{"compound": "amorphous HfO2 surface bearing 6.7 OH groups per nm²", "system": "reaction [C4H12NSi]* + Ru(tmm)(CO)3 → [C4H12NSi]Ru(tmm)(CO)2* + CO (Ru(tmm)(CO)3 = tricarbonyl(trimethylenemethane)ruthenium) at a full inhibitor layer of bis(dimethylamino)dimethylsilane (bound by SiMe2(NMe2)2 + H* → SiC4H12N* + C2H7N; 1.7 per nm²), less one molecule per cell,, 1.19 nm² cell", "method": "rev-vdW-DF2//r2SCAN+rVV10", "remark": "not checked against measurements; an unconfirmed saddle; one patch of a glass that a learned potential made", "apparent barrier (transition state vs. separated reactants) [eV]": 1.70, "surface reaction barrier starting from the adsorbed state [eV]": 2.45}
{"compound": "amorphous SiO2 surface bearing 4.1 OH groups per nm²", "system": "reaction [C5H9O2]* + MoO2Cl2 → Cl* + [C5H9O2]MoO2Cl at a full inhibitor layer of pivalic acid (bound by tBuCOOH + OH* → C5H9O2* + H2O; 2.8 per nm²), 1.45 nm² cell", "method": "rev-vdW-DF2//r2SCAN+rVV10", "remark": "not checked against measurements; one patch of a glass that a learned potential made; the slab has a lower form", "apparent barrier (transition state vs. separated reactants) [eV]": 1.22, "surface reaction barrier starting from the adsorbed state [eV]": 1.71, "ΔE_rxn (separated reactants → separated products) [eV]": 1.43}
{"compound": "clean TiN(100)", "system": "reaction RuCp2 → C10H9Ru* + H* (by C-H scission, on the surface's metal atoms; RuCp2 = bis(cyclopentadienyl)ruthenium) at a full inhibitor layer of ethanol (bound by EtOH → C2H5O* + ½ H2; 6.7 per nm²), 1.78 nm² cell", "method": "optB88-vdW//r2SCAN+rVV10", "remark": "not checked against measurements; from a constrained structure, not a true saddle", "apparent barrier (transition state vs. separated reactants) [eV]": 2.80, "surface reaction barrier starting from the adsorbed state [eV]": 3.41, "inhibitor-induced shift in transition-state energy (inhibited minus uninhibited surface, each at its best site) [eV]": 2.12}
{"compound": "amorphous Al2O3 surface bearing 7.2 OH groups per nm²", "system": "reaction [C6H5S]* + MoO2Cl2 → Cl* + [C6H5S]MoO2Cl at a full inhibitor layer of benzenethiol (bound by PhSH + OH* → C6H5S* + H2O; 2.7 per nm²), less one molecule per cell,, 1.11 nm² cell", "method": "r2SCAN+rVV10", "remark": "not checked against measurements; from a constrained structure, not a true saddle; one patch of a glass that a learned potential made; the slab has a lower form; the true top may be higher", "apparent barrier (transition state vs. separated reactants) [eV]": -0.58, "surface reaction barrier starting from the adsorbed state [eV]": 0.76}
{"compound": "Ru (0001), bare", "system": "reaction [C6H17NSi2]H* + Ru(EtCp)2 → [C6H17NSi2]Ru(EtCp)* + EtCpH (Ru(EtCp)2 = bis(ethylcyclopentadienyl)ruthenium) at a full inhibitor layer of hexamethyldisilazane (bound by SiMe3(NHSiMe3) → Si2C6H18N* + ½ H2; 1.9 per nm²), 1.57 nm² cell", "method": "rev-vdW-DF2//r2SCAN+rVV10", "remark": "not checked against measurements", "apparent barrier (transition state vs. separated reactants) [eV]": 2.33, "surface reaction barrier starting from the adsorbed state [eV]": 2.95, "reaction energy from the separated reactants to the adsorbed products [eV]": 1.64, "ΔE_rxn (separated reactants → separated products) [eV]": 2.55}
{"compound": "hydroxylated monoclinic ZrO2 (-111) surface with a bridging OH density of 4.5 nm⁻²", "system": "reaction Ru(tmm)(CO)3 → Ru(tmm)(CO)2* + CO (Ru(tmm)(CO)3 = tricarbonyl(trimethylenemethane)ruthenium) at a full inhibitor layer of butanethiol (bound by BuSH + OH* → C4H9S* + H2O; 3.0 per nm²), 1.33 nm² cell", "method": "optB88-vdW//r2SCAN+rVV10", "remark": "not checked against measurements; an unconfirmed saddle", "apparent barrier (transition state vs. separated reactants) [eV]": 0.88, "surface reaction barrier starting from the adsorbed state [eV]": 1.83, "inhibitor-induced shift in transition-state energy (inhibited minus uninhibited surface, each at its best site) [eV]": 0.25}
{"compound": "W (110), bare", "system": "reaction HfCl4 → HfCl3* + Cl* at a full inhibitor layer of methanethiol (bound by MeSH → CH3S* + ½ H2; 8.1 per nm²), less one molecule per cell,, 1.48 nm² cell", "method": "r2SCAN+rVV10", "remark": "not checked against measurements; a higher saddle may lie on the way; a lower path may exist; an unconfirmed saddle; other bonds change too; the inhibitors move aside, over an unknown barrier; the reference layer relaxed to a lower form", "apparent barrier (transition state vs. separated reactants) [eV]": -0.57, "inhibitor-induced shift in transition-state energy (inhibited minus uninhibited surface, each at its best site) [eV]": 2.45}
{"compound": "Mo (110), bare", "system": "reaction MoCl5 → MoCl4* + Cl* at a full inhibitor layer of trimethylamine (bound by NMe3 → C3H8N* + ½ H2; 3.3 per nm²), less one molecule per cell,, 1.54 nm² cell", "method": "optB88-vdW//r2SCAN+rVV10", "remark": "not checked against measurements; from a constrained structure, not a true saddle; other bonds change too", "apparent barrier (transition state vs. separated reactants) [eV]": -4.90, "surface reaction barrier starting from the adsorbed state [eV]": 0.45}